Task: estimate the r2SCAN+U+rVV10 result for Tl<sub>2</sub>InCrCl<sub>6</sub> (R-3, #148).
Answer: principal EFG component V<sub>zz</sub> at the Tl site 1.00 ×10²¹ V/m², quadrupole asymmetry parameter for thallium 0.02, principal EFG component V<sub>zz</sub> at the In site 3.10 ×10²¹ V/m², quadrupole asymmetry parameter for indium 0.01, magnitude of the In quadrupole coupling constant 57.8 MHz and highest In NQR frequency 9.63 MHz

Task: estimate the r2SCAN+rVV10 result for ordered In<sub>1.5</sub>Ga<sub>0.5</sub>Bi (Pmc2<sub>1</sub>, #26).
Answer: principal EFG component V<sub>zz</sub> at the Ga site -0.80 ×10²¹ V/m², quadrupole asymmetry parameter for gallium 0.88, magnitude of the Ga quadrupole coupling constant 3.32 MHz and highest Ga NQR frequency 1.86 MHz

Task: estimate the r2SCAN+rVV10 result for EuHI (P4/nmm, #129).
Answer: principal EFG component V<sub>zz</sub> at the Eu site 7.88 ×10²¹ V/m², quadrupole asymmetry parameter for europium 0.00, magnitude of the Eu quadrupole coupling constant 172 MHz, highest Eu NQR frequency 51.6 MHz, principal EFG component V<sub>zz</sub> at the H site -0.059 ×10²¹ V/m² and quadrupole asymmetry parameter for hydrogen 0.00

Task: estimate the r2SCAN result for YIrP (I4<sub>1</sub>md, #109).
Answer: principal EFG component V<sub>zz</sub> at the Y site -2.54 ×10²¹ V/m², quadrupole asymmetry parameter for yttrium 0.27, principal EFG component V<sub>zz</sub> at the P site 0.53 ×10²¹ V/m² and quadrupole asymmetry parameter for phosphorus 0.95

Q: What does r2SCAN give for BaCuO<sub>2</sub>Br (Cmcm, #63)?
A: The principal EFG component V<sub>zz</sub> at the Br site is 2.25 ×10²¹ V/m², the quadrupole asymmetry parameter for bromine is 0.03, the magnitude of the Br quadrupole coupling constant is 16.8 MHz and the highest Br NQR frequency is 8.42 MHz.

Task: estimate the r2SCAN result for LaAuInGa<sub>2</sub> (Imm2, #44).
Answer: principal EFG component V<sub>zz</sub> at the La site 7.08 ×10²¹ V/m², quadrupole asymmetry parameter for lanthanum 0.23, magnitude of the La quadrupole coupling constant 35.3 MHz, highest La NQR frequency 7.52 MHz, principal EFG component V<sub>zz</sub> at the In site -11.1 ×10²¹ V/m² and quadrupole asymmetry parameter for indium 0.84

Task: estimate the r2SCAN result for AgPd<sub>5</sub>Se<sub>8</sub> (F-43m, #216).
Answer: principal EFG component V<sub>zz</sub> at the Ag site 0.00 ×10²¹ V/m²

Q: What does r2SCAN give for Ca2Ni4Sb3As (P-4m2)?
A: The principal EFG component V<sub>zz</sub> at the Ca site is 0.43 ×10²¹ V/m², the quadrupole asymmetry parameter for calcium is 0.58, the magnitude of the Ca quadrupole coupling constant is 0.428 MHz, the highest Ca NQR frequency is 0.089 MHz, the principal EFG component V<sub>zz</sub> at the As site is -12.1 ×10²¹ V/m² and the quadrupole asymmetry parameter for arsenic is 0.00.

Q: What does r2SCAN give for La<sub>2</sub>O<sub>2</sub>(CN<sub>2</sub>) (P-3m1, #164)?
A: The principal EFG component V<sub>zz</sub> at the O site is -0.45 ×10²¹ V/m², the quadrupole asymmetry parameter for oxygen is 0.00, the magnitude of the O quadrupole coupling constant is 0.277 MHz, the highest O NQR frequency is 0.083 MHz, the principal EFG component V<sub>zz</sub> at the N site is 1.31 ×10²¹ V/m² and the quadrupole asymmetry parameter for nitrogen is 0.00.

Q: What does r2SCAN+rVV10 give for K<sub>2</sub>AgMgBr<sub>5</sub> (Cmc2<sub>1</sub>, #36)?
A: The principal EFG component V<sub>zz</sub> at the Ag site is 4.87 ×10²¹ V/m², the quadrupole asymmetry parameter for silver is 0.68, the principal EFG component V<sub>zz</sub> at the Mg site is -0.25 ×10²¹ V/m², the quadrupole asymmetry parameter for magnesium is 0.27, the magnitude of the Mg quadrupole coupling constant is 1.22 MHz and the highest Mg NQR frequency is 0.362 MHz.

Q: What does r2SCAN give for LaC<sub>2</sub>AtO<sub>6</sub> (C2/c, #15)?
A: The principal EFG component V<sub>zz</sub> at the La site is -11.9 ×10²¹ V/m², the quadrupole asymmetry parameter for lanthanum is 0.03, the magnitude of the La quadrupole coupling constant is 59.4 MHz, the highest La NQR frequency is 12.7 MHz, the principal EFG component V<sub>zz</sub> at the C site is 2.71 ×10²¹ V/m² and the quadrupole asymmetry parameter for carbon is 0.33.

Q: What does r2SCAN give for MgHfF6 (Fm-3m)?
A: The principal EFG component V<sub>zz</sub> at the Mg site is 0.00 ×10²¹ V/m², the principal EFG component V<sub>zz</sub> at the Hf site is 0.00 ×10²¹ V/m², the principal EFG component V<sub>zz</sub> at the F site is 6.02 ×10²¹ V/m² and the quadrupole asymmetry parameter for fluorine is 0.00.

Q: What does r2SCAN+rVV10 give for CaSn<sub>3</sub>Br<sub>8</sub> (R-3m, #166)?
A: The principal EFG component V<sub>zz</sub> at the Ca site is 0.63 ×10²¹ V/m², the quadrupole asymmetry parameter for calcium is 0.00, the magnitude of the Ca quadrupole coupling constant is 0.622 MHz, the highest Ca NQR frequency is 0.133 MHz, the principal EFG component V<sub>zz</sub> at the Sn site is 2.33 ×10²¹ V/m² and the quadrupole asymmetry parameter for tin is 0.08.

Q: What does r2SCAN+U give for PuTiO<sub>3</sub>Cl (C2/m, #12)?
A: The principal EFG component V<sub>zz</sub> at the Ti site is 4.27 ×10²¹ V/m², the quadrupole asymmetry parameter for titanium is 0.30, the magnitude of the Ti quadrupole coupling constant is 25.5 MHz, the highest Ti NQR frequency is 5.41 MHz, the principal EFG component V<sub>zz</sub> at the Cl site is 2.10 ×10²¹ V/m² and the quadrupole asymmetry parameter for chlorine is 0.26.

Task: estimate the r2SCAN result for Tl<sub>3</sub>Mn<sub>2</sub>CrSe<sub>6</sub> (C2/m, #12).
Answer: principal EFG component V<sub>zz</sub> at the Mn site 0.85 ×10²¹ V/m², quadrupole asymmetry parameter for manganese 0.01, magnitude of the Mn quadrupole coupling constant 6.77 MHz, highest Mn NQR frequency 2.03 MHz, principal EFG component V<sub>zz</sub> at the Cr site 0.61 ×10²¹ V/m² and quadrupole asymmetry parameter for chromium 0.06

Q: What does r2SCAN give for LaAgZn<sub>2</sub>Al (Imm2, #44)?
A: The principal EFG component V<sub>zz</sub> at the La site is 5.85 ×10²¹ V/m², the quadrupole asymmetry parameter for lanthanum is 0.31, the magnitude of the La quadrupole coupling constant is 29.1 MHz, the highest La NQR frequency is 6.18 MHz, the principal EFG component V<sub>zz</sub> at the Ag site is -1.38 ×10²¹ V/m² and the quadrupole asymmetry parameter for silver is 0.27.

Task: estimate the r2SCAN result for Y<sub>6</sub>SbP<sub>4</sub> (Cmcm, #63).
Answer: principal EFG component V<sub>zz</sub> at the Sb site -11.5 ×10²¹ V/m², quadrupole asymmetry parameter for antimony 0.79, magnitude of the Sb quadrupole coupling constant 151 MHz and highest Sb NQR frequency 41.3 MHz

Q: What does r2SCAN+rVV10 give for Ba<sub>3</sub>AgNbS<sub>6</sub> (R-3c, #167)?
A: The principal EFG component V<sub>zz</sub> at the Nb site is 0.90 ×10²¹ V/m², the quadrupole asymmetry parameter for niobium is 0.00, the magnitude of the Nb quadrupole coupling constant is 7.00 MHz, the highest Nb NQR frequency is 1.17 MHz, the principal EFG component V<sub>zz</sub> at the S site is -1.85 ×10²¹ V/m² and the quadrupole asymmetry parameter for sulfur is 0.28.

Q: What does r2SCAN+rVV10 give for C36H38N4O2 (C2)?
A: The principal EFG component V<sub>zz</sub> at the O site is 16.3 ×10²¹ V/m², the quadrupole asymmetry parameter for oxygen is 0.73, the magnitude of the O quadrupole coupling constant is 10.1 MHz and the highest O NQR frequency is 2.80 MHz.

Q: What does r2SCAN give for FeCu<sub>5</sub>Au<sub>6</sub> (Immm, #71)?
A: The principal EFG component V<sub>zz</sub> at the Fe site is 2.83 ×10²¹ V/m² and the quadrupole asymmetry parameter for iron is 0.20.

Task: estimate the r2SCAN+rVV10 result for Gd2MgSe4 (Fd-3m).
Answer: principal EFG component V<sub>zz</sub> at the Gd site 1.98 ×10²¹ V/m², quadrupole asymmetry parameter for gadolinium 0.01, magnitude of the Gd quadrupole coupling constant 60.9 MHz, highest Gd NQR frequency 30.5 MHz, principal EFG component V<sub>zz</sub> at the Mg site 0.00 ×10²¹ V/m² and principal EFG component V<sub>zz</sub> at the Se site 6.98 ×10²¹ V/m²

Task: estimate the r2SCAN+rVV10 result for K<sub>5</sub>SnAs<sub>3</sub> (P2<sub>1</sub>/c, #14).
Answer: principal EFG component V<sub>zz</sub> at the Sn site -6.63 ×10²¹ V/m² and quadrupole asymmetry parameter for tin 0.81

Q: What does r2SCAN give for Ba<sub>2</sub>MgZn<sub>3</sub>Ge<sub>4</sub> (P-4m2, #115)?
A: The principal EFG component V<sub>zz</sub> at the Ba site is 4.53 ×10²¹ V/m², the quadrupole asymmetry parameter for barium is 0.23, the magnitude of the Ba quadrupole coupling constant is 25.9 MHz, the highest Ba NQR frequency is 13.1 MHz, the principal EFG component V<sub>zz</sub> at the Mg site is -0.66 ×10²¹ V/m² and the quadrupole asymmetry parameter for magnesium is 0.00.

Task: estimate the r2SCAN+U result for TlNpTaO6 (Imma).
Answer: principal EFG component V<sub>zz</sub> at the Tl site -11.4 ×10²¹ V/m², quadrupole asymmetry parameter for thallium 0.36, principal EFG component V<sub>zz</sub> at the Ta site -14.5 ×10²¹ V/m², quadrupole asymmetry parameter for tantalum 0.13, magnitude of the Ta quadrupole coupling constant 1111 MHz and highest Ta NQR frequency 238 MHz

Q: What does r2SCAN give for MgIr2Ga (P4/mmm)?
A: The principal EFG component V<sub>zz</sub> at the Mg site is -0.61 ×10²¹ V/m², the quadrupole asymmetry parameter for magnesium is 0.00, the magnitude of the Mg quadrupole coupling constant is 2.93 MHz, the highest Mg NQR frequency is 0.880 MHz, the principal EFG component V<sub>zz</sub> at the Ga site is 2.63 ×10²¹ V/m² and the quadrupole asymmetry parameter for gallium is 0.00.

Task: estimate the r2SCAN result for FeCoP (Pnma, #62).
Answer: principal EFG component V<sub>zz</sub> at the Fe site -5.98 ×10²¹ V/m², quadrupole asymmetry parameter for iron 0.83, principal EFG component V<sub>zz</sub> at the Co site -0.71 ×10²¹ V/m², quadrupole asymmetry parameter for cobalt 0.65, magnitude of the Co quadrupole coupling constant 7.25 MHz and highest Co NQR frequency 1.48 MHz

Q: What does r2SCAN give for Sr<sub>2</sub>FeCrAsO<sub>3</sub> (P4/nmm, #129)?
A: The principal EFG component V<sub>zz</sub> at the Fe site is -1.95 ×10²¹ V/m², the quadrupole asymmetry parameter for iron is 0.03, the principal EFG component V<sub>zz</sub> at the Cr site is 6.03 ×10²¹ V/m², the quadrupole asymmetry parameter for chromium is 0.03, the magnitude of the Cr quadrupole coupling constant is 21.9 MHz and the highest Cr NQR frequency is 10.9 MHz.

Q: What does r2SCAN give for ScPd<sub>4</sub>Ga (C2/m, #12)?
A: The principal EFG component V<sub>zz</sub> at the Sc site is 0.97 ×10²¹ V/m², the quadrupole asymmetry parameter for scandium is 0.77, the magnitude of the Sc quadrupole coupling constant is 5.13 MHz, the highest Sc NQR frequency is 1.03 MHz, the principal EFG component V<sub>zz</sub> at the Ga site is 1.44 ×10²¹ V/m² and the quadrupole asymmetry parameter for gallium is 0.78.

Task: estimate the r2SCAN result for FePd<sub>6</sub>Sb (P4/mmm, #123).
Answer: principal EFG component V<sub>zz</sub> at the Fe site 0.77 ×10²¹ V/m², quadrupole asymmetry parameter for iron 0.00, principal EFG component V<sub>zz</sub> at the Sb site 1.48 ×10²¹ V/m², quadrupole asymmetry parameter for antimony 0.00, magnitude of the Sb quadrupole coupling constant 19.5 MHz and highest Sb NQR frequency 5.84 MHz

Q: What does r2SCAN give for Cd<sub>2</sub>OSe (Pnma, #62)?
A: The principal EFG component V<sub>zz</sub> at the O site is -1.61 ×10²¹ V/m², the quadrupole asymmetry parameter for oxygen is 0.55, the magnitude of the O quadrupole coupling constant is 0.996 MHz, the highest O NQR frequency is 0.284 MHz, the principal EFG component V<sub>zz</sub> at the Se site is 8.70 ×10²¹ V/m² and the quadrupole asymmetry parameter for selenium is 0.45.

Task: estimate the r2SCAN result for Y<sub>2</sub>CuAl<sub>7</sub> (P4mm, #99).
Answer: principal EFG component V<sub>zz</sub> at the Cu site 0.51 ×10²¹ V/m², quadrupole asymmetry parameter for copper 0.00, magnitude of the Cu quadrupole coupling constant 2.71 MHz and highest Cu NQR frequency 1.36 MHz

Task: estimate the r2SCAN result for Ba<sub>2</sub>VS<sub>3</sub>F<sub>2</sub> (Pnma, #62).
Answer: principal EFG component V<sub>zz</sub> at the Ba site 1.81 ×10²¹ V/m², quadrupole asymmetry parameter for barium 0.17, magnitude of the Ba quadrupole coupling constant 10.3 MHz, highest Ba NQR frequency 5.19 MHz, principal EFG component V<sub>zz</sub> at the V site 2.01 ×10²¹ V/m² and quadrupole asymmetry parameter for vanadium 0.51